DFT results

When Y7Ge (P21/c, no. 14) is calculated with r2SCAN, the density is 4.57 g/cm³, the energy above competing phases is 48 meV/atom, the cohesive energy is 4.35 eV/atom and the states at Fermi level is 0.73 per eV per atom. When Sr3Co2RuO9 (C2) is calculated with r2SCAN+U, the density is 5.80 g/cm³, the energy above competing phases is 25 meV/atom and the states at Fermi level is 0.39 per eV per atom. We ran r2SCAN on YSi2N3 (Pnma) and found that its density is 3.86 g/cm³, its energy above competing phases is 221 meV/atom and its cohesive energy is 5.87 eV/atom. We ran r2SCAN on Cd2Hg3Te5 (P3221, no. 154) and found that its density is 7.58 g/cm³, its energy above competing phases is 60 meV/atom and its cohesive energy is 1.77 eV/atom. We ran r2SCAN+rVV10 on Cd4HgTe5 (R3m, no. 160) and found that its density is 6.18 g/cm³, its energy above competing phases is 2 meV/atom and its cohesive energy is 2.30 eV/atom. We ran r2SCAN+rVV10 on Sc3YTe6 (Pm, no. 6) and found that its density is 5.25 g/cm³ and its cohesive energy is 4.66 eV/atom. We ran r2SCAN+U on Sr2CoPdO4 (Pc) and found that its density is 5.91 g/cm³ and its energy above competing phases is 14 meV/atom. We ran r2SCAN+rVV10 on ZnNi2As2 (P-6m2, no. 187) and found that its density is 7.67 g/cm³, its energy above competing phases is 58 meV/atom, its cohesive energy is 3.75 eV/atom and its states at Fermi level is 0.52 per eV per atom. We ran r2SCAN+U on GeRuO4 (P21/c, no. 14) and found that its density is 6.59 g/cm³ and its energy above competing phases is -12 meV/atom. We ran r2SCAN+rVV10 on H4Si9O16 (I-4, no. 82) and found that its density is 1.93 g/cm³, its energy above competing phases is 52 meV/atom and its cohesive energy is 5.87 eV/atom. We ran r2SCAN on BeB2O4 (R-3, no. 148) and found that its density is 3.16 g/cm³, its energy above competing phases is -25 meV/atom and its cohesive energy is 6.64 eV/atom. When CrMnBaO6 (P1, no. 1) is calculated with r2SCAN+U, the density is 4.38 g/cm³ and the energy above competing phases is 74 meV/atom. We ran r2SCAN+rVV10 on Sb2B3N3Te3 (P321, no. 150) and found that its density is 5.02 g/cm³, its energy above competing phases is 14 meV/atom and its cohesive energy is 5.03 eV/atom. When Zn3PtO5 (Pca21) is calculated with r2SCAN, the density is 7.62 g/cm³, the energy above competing phases is 126 meV/atom and the cohesive energy is 3.90 eV/atom. When NiTeO4 (Pnc2, no. 30) is calculated with r2SCAN+U, the density is 6.39 g/cm³ and the energy above competing phases is 25 meV/atom. When Rh2Mn2S5 (C2/c, no. 15) is calculated with r2SCAN+rVV10, the density is 4.94 g/cm³, the energy above competing phases is 46 meV/atom and the cohesive energy is 4.58 eV/atom. We ran r2SCAN+rVV10 on W3S7 (P63cm) and found that its density is 6.24 g/cm³, its energy above competing phases is 139 meV/atom and its cohesive energy is 5.36 eV/atom. We ran r2SCAN+rVV10 on Pd5MgP4 (P21/c, no. 14) and found that its density is 7.16 g/cm³, its energy above competing phases is 89 meV/atom, its cohesive energy is 4.31 eV/atom and its states at Fermi level is 0.33 per eV per atom. We ran r2SCAN+rVV10 on ZrScAg3Te5 (Pnma, no. 62) and found that its density is 6.97 g/cm³ and its cohesive energy is 3.89 eV/atom. When TiFe3O6 (Pna21, no. 33) is calculated with r2SCAN+U, the density is 4.68 g/cm³. When YSe2F (P21, no. 4) is calculated with r2SCAN+rVV10, the density is 4.98 g/cm³, the energy above competing phases is 60 meV/atom and the cohesive energy is 5.04 eV/atom. We ran r2SCAN+rVV10 on O2Al2F8 (P-1, no. 2) and found that its density is 2.83 g/cm³, its energy above competing phases is 20 meV/atom and its cohesive energy is 4.32 eV/atom. We ran r2SCAN+rVV10 on LaCdAsO (P4/nmm) and found that its density is 6.95 g/cm³, its energy above competing phases is -96 meV/atom and its cohesive energy is 4.91 eV/atom. When Sn4Sc3B (P-1, no. 2) is calculated with r2SCAN, the density is 6.04 g/cm³, the energy above competing phases is 96 meV/atom, the cohesive energy is 4.43 eV/atom and the states at Fermi level is 0.49 per eV per atom.